DFT results

CaAl2SnO6 in No. 146 by DFT-r2SCAN -> static relative permittivity 12.0
Ti3NbSi8 in No. 8 by DFT-PBEsol -> bulk elastic modulus 149 GPa
Ba2N2F in C2/c by vdW-DF3-opt2 -> N(E) within ~0.2 eV of EF 0.391 states/eV per atom
CaHfSe3 in No. 2 by DFT-PBEsol -> theoretical band-gap energy 0.17 eV
In2Ga3Sb2As3 in No. 44 by DFT-HSE06 (remark: doubtful: the gap is so narrow that the bands may be inverted) -> directional harmonic mean hole mass ⟨1/mh*⟩⁻¹ 0.057 m_0
Cd2HgS2Te in Imm2 by PET-OMat-S (machine-learned potential) -> atomic volume 29.5 Å^3/atom
Nb8AlGaGe2 in No. 89 by DFT-PBEsol -> theoretical band-gap energy 0.00 eV
YCr2Ga2C in P4/mmm by DFT-r2SCAN -> atomic volume 14.8 Å^3/atom